intermetallic CsSrCu₈(010) slab in Cmcm
functional: PBE
surface energy: 0.0 J/m2

CaAc2PtGe2 in Pnma, (101) surface
functional: r2SCAN
surface energy: 0.6 J/m2

intermetallic KPt(010) slab in Cmcm
functional: PBE
surface energy: 0.2 J/m2

intermetallic LaAcTh₄(0001) slab in P3̄m1
functional: r2SCAN+rVV10
surface energy: 0.8 J/m2

Au2InGa2Sn in R3m, (01-15) surface
functional: r2SCAN+rVV10
surface energy: 0.8 J/m2

L10 CuAu in P4/mmm, (110) surface
functional: r2SCAN
surface energy: 1.3 J/m2

V6O2N in P-31m, (21-31) surface
functional: r2SCAN
surface energy: 2.1 J/m2

BaNiGe (barium nickel germanide) in Pnma, (101) facet, non-spin-polarized
functional: r2SCAN
surface energy: 0.5 J/m2

V₈C₇ (vanadium carbide) in Fm3̄m, (100) facet
functional: r2SCAN+rVV10
surface energy: 1.9 J/m2

BaGaGe (barium gallium germanide) in P6₃/mmc, (202̄3) facet
functional: r2SCAN+rVV10
surface energy: 0.8 J/m2

LaRhGe (lanthanum rhodium germanide) in Pnma, (101) facet
functional: r2SCAN
surface energy: 0.8 J/m2

Ca₃SbN(211) slab in Pm3̄m
functional: r2SCAN+rVV10
surface energy: 1.2 J/m2

silver aluminum diselenide(112̄1) slab in P3m1
functional: r2SCAN+rVV10
surface energy: 0.5 J/m2

WB4 in P63/mmc, (10-13) surface
functional: r2SCAN
surface energy: 3.3 J/m2

B19 AuCd in Pmma, (011) surface
functional: r2SCAN
surface energy: 0.7 J/m2

spinel MgRh₂O₄(111) slab in Fd3̄m
functional: r2SCAN+rVV10
remark: may be polar
surface energy: 2.2 J/m2

TmPdGe in Imm2, (051) surface
functional: r2SCAN
surface energy: 1.5 J/m2

intermetallic Ba₂Ir₃PtSn₄(001) slab in P4mm
functional: PBE
surface energy: 0.8 J/m2

intermetallic La₃Mg₃Ni₂Al(202̄1) slab in P6̄2m, non-spin-polarized
functional: r2SCAN
surface energy: 0.9 J/m2

intermetallic CsLi₄Pt₈(0001) slab in P6̄m2
functional: PBE
surface energy: 0.2 J/m2

intermetallic LaAuAl₃(100) slab in I4mm
functional: PBE
surface energy: 1.2 J/m2

intermetallic SrPd(010) slab in Cmcm
functional: r2SCAN
surface energy: 0.5 J/m2

bismuth arsenide(0001) slab in R3m
functional: r2SCAN+rVV10
remark: may be polar
surface energy: 0.5 J/m2

hexagonal close-packed technetium(101̄1) slab
functional: PBE
surface energy: 2.8 J/m2

Cd₂SF₂(011̄2) slab in P3̄m1
functional: r2SCAN+rVV10
surface energy: 0.7 J/m2

AcAuPb in F-43m, (111) surface
functional: r2SCAN
surface energy: 1.0 J/m2

intermetallic BaZn(221) slab in Pm3̄m
functional: PBE
surface energy: 0.5 J/m2

CsRh₂P₂ (cesium rhodium phosphide) in I4/mmm, (001) facet, another cut of the same face
functional: r2SCAN+rVV10
surface energy: 0.8 J/m2

Cs4LiSiO4 in P-4, (110) surface
functional: PBE
surface energy: 0.0 J/m2

B19 MoIr(101) slab
functional: r2SCAN
surface energy: 3.2 J/m2

K₂Pd₃Ge (potassium palladium germanide) in R3̄m, (101̄1) facet, another cut of the same face
functional: r2SCAN
surface energy: 0.5 J/m2

intermetallic HfBe₂(101̄2) slab in P6/mmm
functional: r2SCAN
surface energy: 2.5 J/m2